First-principles data

With revPBE0, we obtain for N substituting for O (site 3 of 4) in YScTi2O7 (C2) (14.3% N) (remark: doubtful) a theoretical width of the largest electronic gap close to E_F of 2.835 eV.
With r2SCAN+D3(BJ), we obtain for Al₄TeSeS₂ (Cm) a mass density of 3.164 g/cm^3, a ⟨d_NN⟩ of 2.407 Å, an a-axis length of 16.61 Å, a unit-cell edge length b of 3.739 Å, a c-axis lattice parameter of 6.448 Å and a conventional unit-cell parameter β of 97.16 °.
With PBEsol, we obtain for Zr₅Hf₄Mg (P4/mmm) a theoretical energy gap of 0.00 eV.
Calculations on AuCuRb₂Cl₆ (I4/mmm) with N12-SX yield a theoretical direct gap E_g,dir of 1.424 eV.
Calculations on a V_O⁰ center in In₂Y₄O (I4/mmm) (35-atom cell) with HSE12 yield a D(E) averaged from about 0.4 eV below to about 0.4 eV above E_F of 0.269 states/eV per atom.
Calculations on a Pt_Pd center in PdCs₂H₂ (Pnnm) (1 in 6) with HSE06 (remark: doubtful: it includes the strain energy of another functional's geometry) yield a substitutional energy of -0.28 eV.
With r2SCAN, we obtain for Pb₂TeO₅ (C2/m) a ⟨ε_∞⟩ of 4.444 and a directionally averaged long-wavelength refractive index of 2.108.
Calculations on the (110) surface plane of CoFe₃Mn (Imm2) (4.0 Å film) with mBEEF yield a D(E) averaged from about 0.2 eV below to about 0.2 eV above E_F of 0.976 states/eV per atom, an electron spin polarization in an energy window around E_F of -67.58 % and a maximum local spin moment of 3.584 Bohr magnetons.